Within ωB97M-V//ωB97X-D3(BJ), the gas-phase dissociation AlCl(NHMe)⁺ → AlCl + NHMe⁺ (rearranged) (remark: not checked against measurements) is found to have a dissociation energy at 0 K of 0.85 eV. Within transition-state theory on r2SCAN+rVV10, bis(cyclopentadienyl)ruthenium adsorbed on a full inhibitor layer of butylphosphonic acid (bound by BuPO3H2 → PC4H10O3* + ½ H2; 5.6 per nm²), less one molecule per cell, on bare (100) face of TiN (1.78 nm² surface unit cell, gas-phase pressure of 10 Pa) (remark: not checked against measurements; with estimated vibrations) is found to have a log10 of the equilibrium fractional coverage by the intact molecule, ignoring reactions (250 °C) of -7.3.